Calculated properties

We ran r2SCAN meta-GGA on SnSTe in Pmc21 (remark: doubtful: it includes the strain energy of another functional's geometry) and found that its enthalpy of formation is -0.27 eV atom⁻¹.
We ran DFT (PBEsol) on ordered Ta0.5Nb0.5Co2 in Cmc21 and found that its cell volume per atom is 12.2 Å3/atom.
When PdSbF6 in Fm-3m is calculated with PET-MAD-S 1.6 (machine-learned potential), the Voigt–Reuss–Hill shear modulus is 5.49 GPa, the Young's modulus E in the Hill approximation is 15.87 GPa, the c11 is 67.95 GPa, the c12 is 38.17 GPa, the c44 is 2.39 GPa and the Hill-averaged Poisson ratio is 0.445.
When In at the Si position (In_Si) in Zr3SiN in Cmcm (on 1 of 6 sublattice sites) is calculated with r2SCAN meta-GGA, the cell length a is 3.459 Å, the lattice constant b is 11.24 Å, the lattice parameter c is 8.693 Å, the average bond length at the dopant site (8 nearest neighbors) is 2.906 Å and the per-atom volume change ΔV/V_0 is 1.795 %.
We ran rev-vdW-DF2 on Sn at the vanadium position (Sn_V) in Cr3Si-type V3Ge (on 1 of 24 sublattice sites) (remark: doubtful: it includes the strain energy of another functional's geometry) and found that its ΔE_sub is 1.62 eV.
When Pd5Pt3Si in Imm2 is calculated with PET-MAD-S 1.6 (machine-learned potential), the cell volume per atom is 14.7 Å3/atom.
When Na at the Li position (Na_Li) in Rb2LiCdF6 in Fm-3m (on 1 of 4 sublattice sites) is calculated with HSE06 hybrid DFT, the ΔE_sub is 0.34 eV.
We ran DFT (PBEsol) on a neutral missing Mn atom (v_Mn) (11-fold site) in Mn7P4 in P-6m2 (simulation box of 33 atoms) and found that its average outward displacement of the defect's nearest neighbors is -0.030 Å and its maximum host-atom displacement is 0.095 Å.
When Ti5VPd3 in Fmm2 is calculated with r2SCAN meta-GGA, the mean nearest-neighbour (NN) distance of vanadium for a coordination number of 14 is 2.903 Å.
We ran r2SCAN meta-GGA on B at the C position (B_C) (site 2 of 3) in Ti4W4C5 in R3m (on 1 of 10 sublattice sites) and found that its density of states within about 0.4 eV of the Fermi energy is 0.428 states/eV per atom.
When the (11-20) surface of VCu2 in P6/mmm (8.3 Å film) is calculated with OFR2 (remark: doubtful: it includes the strain energy of another functional's geometry), the specific surface energy is 2.41 J/m².
We ran DFT (PBEsol) on Sb at the Si position (Sb_Si) (site 3 of 5) in Sn6GeSi5 in Pm (on 1 of 10 sublattice sites) and found that its density of states within about 0.4 eV of the Fermi energy is 0.174 states/eV per atom.
We ran HSE06 hybrid DFT on Ag at the Si position (Ag_Si) in C54 TiSi2 (on 1 of 24 sublattice sites) and found that its density of states within about 0.4 eV of the Fermi energy is 0.330 states/eV per atom.
We ran HSE06 hybrid DFT on TaMn4Al3(110) surface in P4/mmm (10.6 Å slab) and found that its total magnetic moment per atom is 1.62 μ_B/atom.
We ran PBEsol+SOC on a neutral missing H atom (v_H) in Cu2PtC6N8H6 in P-3m1 (simulation box of 69 atoms) and found that its total spin magnetic moment of the cell is 0.999 μ_B, its highest spin moment of any atom is 0.395 μ_B and its magnitude of the largest atomic orbital magnetic moment is 0.027 μ_B.
We ran HSE03 on a two-dimensional crystal of ordered InSe0.75S0.25 (remark: doubtful) and found that its EA is 4.20 eV.
We ran r2SCAN meta-GGA on the (101) surface of Ti4NbGe3 in I4/mcm (6.8 Å film) and found that its electron work function is 3.78 eV.
We ran r2SCAN meta-GGA on TaTiNb5Pd in Immm and found that its cell volume per atom is 17.3 Å3/atom.
We ran HISS on pyrite-type GeN2(001) surface (4.7 Å slab) and found that its EA is 3.13 eV.
When neutral interstitial Li (Li_i) in ordered Cd0.125Zn0.875S0.75Se0.25 in P3m1 (supercell size: 48 atoms, reference: pure elements) is calculated with DFT (PBEsol), the E_form is 0.66 eV.
When a neutral Se vacancy (next to 3 Mn) in Mn3GaVSe8 in R3m (26-atom cell, from the pure elements) is calculated with PET-OMat-S (machine-learned potential), the E_form is 1.61 eV.
When a neutral Ta vacancy (next to 3 Hf, 4 Si and 8 Ta) in HfTa3Si2 in Fmm2 (36-atom cell, from the pure elements) is calculated with r2SCAN+SOC (remark: doubtful: it includes the strain energy of another functional's geometry), the E_form is 2.79 eV.
We ran HSE06 hybrid DFT on I substituting for Cl in Ba3In2O5Cl2 in I4/mmm (1 in 4) and found that its calculated largest gap near E_F is 2.821 eV and its calculated energy gap between occupied and unoccupied states is 2.821 eV.
We ran HSE06 hybrid DFT on Zn at the Al position (Zn_Al) in CuAlSSe in I212121 (doped with 25% zinc) and found that its calculated largest gap near E_F is 2.489 eV and its calculated energy gap between occupied and unoccupied states is 0.000 eV.
We ran r2SCAN meta-GGA on As at the Se position (As_Se) (site 1 of 5) in a sheet of ordered GaTe0.375Se0.625 (doped with 6.67% arsenic) and found that its total spin magnetic moment of the cell is 1 μ_B and its highest spin moment of any atom is 0.259 μ_B.
We ran PBEsol+D3(BJ) on Sb at the Sn position (Sb_Sn) in Na2ZnSn2S6 in Fdd2 (on 1 of 8 sublattice sites) (remark: doubtful: it includes the strain energy of another functional's geometry) and found that its ΔE_sub is 1.32 eV.
When O at the N position (O_N) in Sc2TiSnN in P4/mmm (on 1 of 6 sublattice sites) is calculated with HSE12, the density of states within about 0.4 eV of the Fermi energy is 0.593 states/eV per atom.
We ran optB88-vdW on Sb substituting for Ge in YPdZnGe2 in I-4m2 (1 in 10) and found that its density of states within about 0.4 eV of the Fermi energy is 0.249 states/eV per atom.
We ran HSE06 hybrid DFT on ZrPdAg(11-20) surface in P63/mmc (4.7 Å slab) (remark: doubtful) and found that its electron work function is 4.17 eV.
When Mg3SSe2(100) surface in Immm (5.7 Å slab) is calculated with DFT-LDA, the EA is 4.61 eV.
When Sb substituting for V in TiVO4 in Pca21 (1 in 8) is calculated with r2SCAN+rVV10, the total spin magnetic moment of the cell is 8 μ_B and the highest spin moment of any atom is 1.481 μ_B.
We ran PBEsol+DMFT on neutral Al on the Pt site (Al_Pt) in Ru2Pt2NiAl5 in P4/mmm (simulation box of 40 atoms) and found that its largest long-lived d-shell local moment in the paramagnetic state is 0.090 μ_B and its largest instantaneous d-electron local moment is 1.375 μ_B.